CsHo₂Ag₃Te₅ (Cmcm, #63) was studied in r2SCAN+rVV10 shifted to the HSE06 gap, where its refractive index at long wavelengths equals 2.88, its electronic permittivity equals 8.28, its refractive index at 589 nm equals 3.49, its birefringence at long wavelengths equals 0.150, its birefringence at 589 nm equals 0.217 and its onset of direct absorption at 1 per μm equals 2.11 eV.